- Ti16C5N3 in Cm: r2SCAN meta-GGA (remark: metallic, and in good metals electrons carry most of the heat) bulk-to-shear modulus ratio 1.97, vl 7.72 km s⁻¹, shear sound velocity 4.24 km s⁻¹, Debye sound velocity vD 4.73 km s⁻¹, ΘD 601 K, lower limit of lattice thermal conductivity 1.6 W/mK
- AmTaO2N in Ama2: r2SCAN meta-GGA average Bader volume of Am 18.6 Å3, average Bader volume of Ta 9.4 Å3, average Bader volume of O 11.8 Å3, average Bader volume of N 12.8 Å3
- BaIn2Ge2 in P-3m1: r2SCAN meta-GGA volume 28.5 Å3/atom
- Ca2Pt8Si in Amm2: r2SCAN meta-GGA ħω_p (intraband, unscreened) 3.65 eV, minimum principal-axis bare plasma energy ħω_p,min 3.03 eV, Q_LSP (−ε′/ε″) at 633 nm 0.33, percentage of solar radiation absorbed by an opaque slab 36 %, T_lum (film thickness 10 nm) 21 %, hyperbolic bandwidth 0.00 eV
- ScNbSb in I4/mmm: r2SCAN meta-GGA Drude plasma frequency 3.48 eV, root mean square (RMS) electron velocity on the Fermi surface 4.12 ×10⁵ m/s, product of resistivity and mean free path 17.8 ×10⁻¹⁶ Ω m², minimum plasma frequency 3.28 eV, maximum plasma frequency 3.57 eV, resistivity–mean free path product along the best axis 17.6 ×10⁻¹⁶ Ω m²
- ThPuS4 in P4/mmm: r2SCAN meta-GGA average Bader volume of Th 20.1 Å3, average Bader volume of Pu 18.7 Å3, average Bader volume of S 26.0 Å3
- BaSrAu10 in Pmmm: r2SCAN meta-GGA absorption cross section per unit volume of a small sphere in water from 400 to 700 nm 28 μm²/μm³, absorption cross section per unit volume of a small sphere in water from 700 to 1350 nm 6.7 μm²/μm³
- Pd8AuTe2 in C2/m: r2SCAN meta-GGA L* (CIELAB colour) 81, a* value 1, CIELAB yellow-blue coordinate b* 1, C* 2
- TlCo2O4 in P2/m: r²SCAN+U shifted to the HSE06 gap refractive index at 589 nm for light polarized along b 4.03, 589 nm refractive index along an indicatrix axis inclined at 23° to a 3.28, 589 nm refractive index for polarization 10° off the c-axis 3.86
- NiRh2S4 in Imma: r2SCAN meta-GGA formation energy from the elements -0.51 eV per atom
- Y6Ga2S in P2_1/c: r2SCAN meta-GGA C46 -0.3 GPa
- Ca2Pt4Ga3Sn in P-4m2: r2SCAN meta-GGA volume 19.4 Å3/atom
- KRhSeS in R3m: r2SCAN meta-GGA Se-site Vzz -7.84 ×10²¹ V/m², quadrupole asymmetry parameter for selenium 0.00, S-site Vzz -4.11 ×10²¹ V/m², quadrupole asymmetry parameter for sulfur 0.00, S NQCC (absolute value) 6.89 MHz, highest-frequency S NQR line 3.44 MHz
- Zr2Co3Sn2 in R3m: r2SCAN meta-GGA volume 16.9 Å3/atom
- BaZnNpO5 in C2/c: HSE06 hybrid DFT calculated minimum direct energy gap 3.69 eV
- LaYSi3 in Cmcm: r2SCAN meta-GGA shear modulus of elasticity 57.6 GPa, Young's modulus 143 GPa, negative ratio of transverse to axial strain 0.24, D_calc 4.80 g cm⁻³, bulk modulus 90.4 GPa, Ranganathan–Ostoja-Starzewski anisotropy index 0.44
- HgPaSnI6 in P-31c: r²SCAN+rVV10 formation energy from the elements -0.74 eV per atom
- NbO(N2H6)F5·H2O in Pnma: r²SCAN+rVV10 N-site Vzz 8.46 ×10²¹ V/m², quadrupole asymmetry parameter for nitrogen 0.12, N NQCC (absolute value) 4.18 MHz, highest-frequency N NQR line 3.26 MHz, Nb-site Vzz -2.41 ×10²¹ V/m², quadrupole asymmetry parameter for niobium 0.77
- double perovskite Sr2CaWO6 in P2_1/c: r2SCAN meta-GGA electron effective mass me* along the b direction 0.92 m₀, electron effective mass at 6° from the a axis 1.1 m₀, effective mass of electrons at an angle of 6° to the normal of the ab plane 1.6 m₀
- Ba3VBS7 in Pnma: r²SCAN+rVV10 number of 5p electrons per barium atom in filled states 6.0, Ba 5p-band center vs. VBM (occupied states) -12.15 eV, number of 3d electrons per vanadium atom in filled states 3.8, V 3d-band center vs. VBM (occupied states) -2.72 eV, number of 2p electrons per boron atom in filled states 2.3, number of 3p electrons per sulfur atom in filled states 4.8
- K6Co2O7 in P2_1/c: r²SCAN+U calculated band gap Eg 1.89 eV
- Cu8ZnIn3 in R3m: r2SCAN meta-GGA L* (CIELAB colour) 86, a* value 2, CIELAB yellow-blue coordinate b* 0.00, C* 2
- KPbPdF6 in Imma: r2SCAN meta-GGA calculated band gap Eg 1.37 eV
- Rb2LiCdBr5 in Cmc2_1: r²SCAN+rVV10 average Bader volume of Rb 27.8 Å3, average Bader volume of Li 3.9 Å3, average Bader volume of Cd 17.6 Å3, average Bader volume of Br 40.9 Å3